Computed values

According to CHGNet 0.3.0 (machine-learned potential), ditantalum pentoxide [No. 59] (+2.25% biaxial strain in the (010) plane, other dimensions held) has an elastic strain energy of 15.46 meV atom⁻¹ and a mean in-plane stress (negative in compression) of 7.144 GPa.
According to GGA-PBEsol, La3Ni4Si4 [Immm] (-1% biaxial strain in the (001) plane) has a maximum distance from Ni to its first-shell neighbors of 2.377 angstrom and an ε_zz (z normal to the (001) plane) of 1.028 %.
According to rev-vdW-DF2, Pb4 S2 Se1 Te1 [No. 6] (+2.25% biaxial strain in the (100) plane) has a maximum distance from S to its first-shell neighbors of 3.223 angstrom and an ε_zz (z normal to the (100) plane) of -2.235 %.
According to HSE, Ba1 O9 Sr2 Zr3 [No. 164] has a computed energy band gap of 4.75 eV.